indium gallium oxide (amorphous, 1 In per 2 Ga), H atom (neighbours Ga at 1.72 Å (which has 4 O), In at 2.11 Å (5 O); nearest O at 2.43 and 2.49 Å) at interstitial H (charge -1; as H on metal; nearest metals Ga at 1.7 Å, In at 2.1 Å, Ga at 2.5 Å, Ga at 3.1 Å and Ga at 3.4 Å) by HSE06 on r²SCAN geometries (remark: such values missed their lab check, which had only other elements; a learned potential made the glass; usually not the lowest form at this charge) -> C_Q (e²qQ/h) of ²H 0.037 MHz, quadrupole asymmetry parameter η 0.75
bare hexagonal La2O3(0001), surface O atom (bonded to 4 La; 0.9 Å below the adsorbate-free surface's top heavy atom) beside reacted HBr (split into Br (on La) and H (on O)), coverage 0.83 per nm² by r²SCAN ΔSCF on r²SCAN+rVV10 geometries (remark: its lab check passed, but had no case like this; the substrate's O line converged slowly; other products may be lower) -> O 1s BE shift from the substrate line (initial-state part only) -0.28 eV
bare Pd(111), C atom (bonded to 3 H and N; one of 6 alike) of intact adsorbed HfCp(NMe2)3, coverage 0.95 per nm² by r²SCAN+rVV10 -> shortest C–H bond length 1.09 Å, longest C–H bond length 1.11 Å, C–N bond length 1.47 Å, height above the topmost non-hydrogen atom of the adsorbate-free surface 2.8 Å
polar orthorhombic (Pca21) HfO2 with Y on 6.25% of the cation sites, Gd on 6.25% of the cation sites and compensating vacancies on 3.12% of the O sites, stress-free, one quasi-random Hf28Y2Gd2O62 cell, uniform polarization reversal through the tetragonal structure by HSE06 on r²SCAN+rVV10 geometries (remark: 4f levels left out) -> computed VBM–CBM gap (at the transition state) 5.57 eV
monoclinic gallium sesquioxide, Al(i) defect, charge state +3, free-carrier scattering neglected, defect concentration 1 × 10²⁰ cm⁻³, directionally averaged by r²SCAN + T-matrix and Boltzmann transport (remark: this method missed its lab check on dopants that give free carriers; the defect's scattering is probably a little low) -> κ_ph at T = 200 K 18.0 W/m-K, κ_ph at T = 400 K 9.82 W/m-K, κ_ph at T = 600 K 6.96 W/m-K
bixbyite In2O3 in Ia-3, As on O's site, net spin 0 μB at charge +5 and 1 μB at charge +4, in a metastable form at charge +5 by r2SCAN meta-GGA (remark: it has rearranged away from the named sites; one charge is never the lowest (negative U); an unsure charge correction; one vibration describes it poorly; the host also self-traps holes; such barriers missed their lab check, and real ones can be far lower) -> classical hole-capture energy barrier from the crossing of the configuration-coordinate curves, initial charge +4 0.25 eV
gas-phase abstraction Rh(C2H4)2(acac) + Br → Rh(CH3C(O)CHC(CH2)O)(C2H4)2 + HBr, acac: acetylacetonate by ωB97M-V//ωB97X-D3(BJ) -> Eckart tunnelling correction κ for the highest-energy TS at 100 °C 1.3, Eckart tunnelling correction κ for the highest-energy TS at 200 °C 1.2, Eckart tunnelling correction κ for the highest-energy TS at 300 °C 1.1, Eckart tunnelling correction κ for the highest-energy TS at 400 °C 1.1
amorphous In-Ga-Zn oxide (In:Ga:Zn = 1:1:2), Zn atom (bonded to 4 O; 3.12 Å from the defect) at an O vacancy with one H 3.1 Å away (charge -1; as H on metal; the missing O was bonded to 1 In, 1 Ga and 2 Zn; the metals nearest to the vacant site are In at 1.7 Å, In at 2.1 Å, Zn at 2.2 Å, Ga at 2.7 Å and Zn at 3.2 Å) by r2SCAN meta-GGA (remark: not checked against measurements; a learned potential made the glass; metals trap two of the electrons, and in HSE06 such forms are almost never as stable as charge +1; includes a lasting rearrangement of the glass; without the cell's charged background, about 0.2 eV higher per unit of positive charge; with the core hole its sign may differ) -> Zn 1s XPS binding energy shift (initial-state approximation) referenced to the mean of all Zn sites in the defect-free film -0.30 eV, initial-state contribution to the Zn 1s binding energy shift, referenced to the same atom with no defect present 0.23 eV
tantalum disilicide (TaSi2) in P6222, Nb impurity, element-rich limits at μ_i = μ_i(pure element) or where a vacancy formation energy reaches zero, other compounds neglected by r2SCAN meta-GGA (remark: this method missed its lab check; this route is in doubt) -> equilibrium activation energy Q for diffusion via Ta vacancies in the Ta-rich limit, measured from its lowest-energy site 9.08 eV, Q (V_Ta mechanism, equilibrium, Si-rich, from the most stable site) 7.70 eV
C in Fd-3m, N on C's site next to O on C's site, charge 0, Cs symmetry by HSE06 at r²SCAN's lattice -> average O–C bond length over 2 bonds to the defect O 1.395 Å, average N–C bond length over 3 bonds to the defect N 1.448 Å
metathesis reaction SnH2Cl2 + SiH4 → SnH3Cl + SiH3Cl in the gas phase by PBE0-D3(BJ)//ωB97X-D3(BJ) (remark: not checked against measurements) -> ΔH of reaction at 298 K -2.8 kJ mol⁻¹
N dangling bond + H, backed by two Si, near the interface of Si3N4 on polar GaN faces, 2.5 Å into amorphous Si3N4 from interface 2 (N face, (000-1), of GaN) by r2SCAN meta-GGA (remark: one site in one model; a lower structure may be missing; a form with H as a separate proton is probably lower; not checked against measurements) -> E_bind(H) referenced to H interstitial 1.8 Å deep in a-Si3N4, E_F = E_V of GaN, positive for binding -2.25 eV
hydroxylated m-HfO2(-111) (2.3 terminal OH nm⁻², 2.3 bridging OH nm⁻²), reaction O-SiH2(NEt2)* + H2O → O-SiH2(OH)* + HNEt2 (co-reactant's ligand exchange; following O-H* + SiH2(NEt2)2 → O-SiH2(NEt2)* + HNEt2; the grafted Si is bonded to one O of the surface), A = 1.31 nm² per surface cell by transition-state theory on HSE06-D3(BJ)//r²SCAN+rVV10 (remark: r2SCAN+rVV10 missed its lab check on barriers; a higher saddle may lie on the way; the barrier may be largely the molecule's release from another site) -> log10 of the gas-surface reaction rate in s⁻¹ per free site at a reactant gas pressure of 1 Torr and 300 °C 3.9, log10 of the gas-surface reaction rate in s⁻¹ per free site at a reactant gas pressure of 1 Torr and 400 °C 3.6, log10 of the surface reaction rate constant in s⁻¹, starting from the adsorbed state, at 100 °C -0.8, log10 of the surface reaction rate constant in s⁻¹, starting from the adsorbed state, at 200 °C 2.2, log10 of the surface reaction rate constant in s⁻¹, starting from the adsorbed state, at 300 °C 4.1, log10 of the surface reaction rate constant in s⁻¹, starting from the adsorbed state, at 400 °C 5.5
tantalum(III) nitride (TaN) in P-6m2, I hopping between interstitial positions, I on the N site with that atom kicked out in the ground state, along the fastest diffusion direction, in the (001) plane by PBEsol + harmonic transition-state theory on rescaled r²SCAN geometries and vibrations (remark: not checked against measurements; the small cell strains the interstitial, raising its energy; the small cell strains the saddle, raising its energy; one saddle of the network is mostly a move of host atoms, with an assumed prefactor; a lower path may have been missed; most of the impurity would be trapped at vacancies, so a measured diffusivity would be lower) -> log₁₀ D (D in m²/s) at 100 °C -79.5, log₁₀ D (D in m²/s) at 400 °C -47.1, log₁₀ D (D in m²/s) at 800 °C -32.1, activation energy for diffusion from the Arrhenius slope at 400 °C 5.39 eV, log10 of the diffusion pre-exponential factor D_0 (m²/s) at 400 °C -6.8
the reaction Ru(acac)3* + H* → Ru(acac)2* + Hacac* on Al/Ru-terminated RuAl(110), Hacac: acetylacetone (enol), acac: acetylacetonate by RPBE//rev-vdW-DF2 (remark: the path may rise further; the barrier may be far too high, as the path may not begin at the reactant's lowest pose; only an estimate, as no saddle converged) -> transition-state energy relative to the separately adsorbed reactants 2.21 eV
elementary step *TiBr4 → *TiBr3 + *Br on Si-terminated C54-TiSi2(111) in the presence of 8.8 preadsorbed CH3 per nm², in-plane cell area 1.36 nm² by RPBE//rev-vdW-DF2 (remark: the surface itself rearranges; the layer rearranges into a higher form than its reference, and a lower one may exist; may include a further rebuilding of the surface; the reactant is unbound in this method, so this means little) -> activation barrier relative to the adsorbed reactant 2.38 eV
rhodium aluminide (RhAl) in Pm-3m, vacancy-mediated migration of Ni, Al-site species + V_Al pair, chemical-potential range cut off by elemental precipitation or spontaneous vacancies, stability against other compounds not imposed by optB86b-vdW on r²SCAN geometries (remark: the same calculation in r2SCAN missed its lab check; diffusion in real samples may be far faster) -> activation energy of diffusion with equilibrium vacancies, Rh-rich 2.89 eV, activation energy of diffusion with equilibrium vacancies, Al-rich 4.62 eV
amorphous 3:1:1 indium-gallium-zinc oxide, O atom (of a hydroxyl; neighbours Ga at 1.93 Å (which has 5 O), Ga at 2.11 Å (6 O), In at 2.62 Å (6 O); H at 0.982 Å; 0.98 Å from the defect) at interstitial H (charge +1; as a hydroxyl; nearest metals Ga at 2.4 Å, In at 2.6 Å, Ga at 2.6 Å, In at 2.9 Å and In at 2.9 Å), broadening of 1 eV, energy axis shifted so the ZnO peak matches experiment by r²SCAN with half a core hole (remark: not checked against measurements; a learned potential made the glass) -> cross section at the 1st of 3 maxima in the O K-edge NEXAFS spectrum 1.01 Mb, σ_peak (O K-edge, 2nd of 3 peaks) 1.39 Mb, σ_abs at the 3rd of 3 O K-edge peaks 1.21 Mb
α-cristobalite SiO2(101) with 4.9 × 10¹⁴ NH2 cm⁻², etch step (*O)3Si(NH2) + HF(g) + HF(g) → (*O)3SiF + HF(g) + NH3(g) (HF replacing NH2, with a second HF as the proton's relay), simulation cell of 1.63 nm² by HSE06-D3(BJ)//r²SCAN+rVV10 with a ωB97M-V cluster correction (remark: r2SCAN+rVV10 missed its lab check on barriers; the surface is metastable, as it has a lower form) -> ΔE‡ relative to the adsorbed reactants 0.57 eV, transition-state energy minus the sum of the isolated reactant energies -0.76 eV, energy barrier for the back reaction from the adsorbed product complex 0.67 eV, largest forward energy span between any two states of the reaction profile, including desorption 0.79 eV
cobalt monosilicide (CoSi) in P213, randomly located nitrogen interstitial defects (N_i), 3.1 for every 100 sites of the host lattice, starting from ferromagnetic order, stationary atoms, mean over transport directions by LDA + Kubo-Greenwood on PBEsol geometries (remark: not checked against measurements; unreliable and perhaps mostly an artifact, as the method gives even the perfect crystal a sizable resistivity; the host has few or slow carriers, so it may be off severalfold) -> spin-up residual resistivity (spin parallel to the initial moments) 760 uOhm cm, spin-down residual resistivity (spin antiparallel to the initial moments) 760 uOhm cm
gaseous Cu(nacnac)(OH2), name: aqua(N,N'-dimethyl-2,4-pentanediiminato)copper by ωB97M-V//ωB97X-D3(BJ) (remark: not checked against measurements) -> vertical IP 6.27 eV
amorphous In-Ga oxide (In:Ga = 1:1), O atom (bonded to 1 In and 2 Ga; 3.55 Å from the defect) at an O vacancy (charge +2; the missing O was bonded to 2 In and 1 Ga; nearest metals In at 2.1 Å, In at 2.7 Å, Ga at 3.0 Å, Ga at 3.0 Å and Ga at 3.2 Å) by HSE06 on r²SCAN geometries (remark: such values missed their lab check; a learned potential made the glass; includes a lasting rearrangement of the glass) -> ¹⁷O quadrupolar coupling constant C_Q 5.46 MHz
Al3Hf in I4/mmm, stoichiometric crystal, D022 structure by r²SCAN + transition-state theory with r²SCAN vibrations (remark: this method missed its lab check on diffusion in compounds; a lower path may exist) -> E_a of Al net-transport diffusivity (not tracer) at 300 °C, ⊥ c 2.15 eV, log10 of the mass-transport (not tracer) diffusion coefficient of Al in cm²/s at 100 °C in the basal plane -31.0, log10 of the mass-transport (not tracer) diffusion coefficient of Al in cm²/s at 300 °C in the basal plane -20.9, log10 of the mass-transport (not tracer) diffusion coefficient of Al in cm²/s at 400 °C in the basal plane -18.1, pre-exponential factor of the net-transport (non-tracer) diffusion coefficient of Al in the basal plane 0.01 cm²/s, activation volume for net-transport (non-tracer) diffusion of Al in the basal plane 0.32 atomic volumes
Al2O3/GaN(0001) interface, N atom (bonded to 1 H at 1.01 Å and 3 Ga at 1.94 to 2.02 Å; bonded to the added H; 1.5 Å into the GaN from the interface at the Ga face (0001) of GaN) at interstitial H (charge +1; 1.3 Å into the GaN from the interface at the Ga face (0001) of GaN) in a stack by PBEsol ΔSCF on HSE06 geometries (remark: atoms' shifts narrowly missed their lab check; one small model of the interface; the glass has partly ordered) -> N 1s core-level shift relative to the same atom in the defect-free structure 1.00 eV, initial-state part of the defect-induced N 1s BE shift (same atom, with vs. without the defect) 0.60 eV, final-state component of the N 1s CLS vs. the same atom in the defect-free cell 0.40 eV